- zinc-blende GaAs in F-43m, No. 216, defect pair of As on the Ga site and Ga on the As site (AsGa–GaAs), charge +1, spin 1/2, about Cs symmetry, nucleus: As with 4 Ga at 2.45 to 2.46 Å, 8.0 Å from the atom with the most spin, mean of 2 alike: HSE (remark: probably depends on the cell's size; sensitive to the k-mesh; the isotropic part lacks core polarization; in a test radical the isotropic part was over 25% off the all-electron value) principal ⁷⁵As hyperfine value (smallest in size) -0.24 MHz, principal ⁷⁵As hyperfine value (middle in size) -0.68 MHz, principal ⁷⁵As hyperfine value (largest in size) 26.3 MHz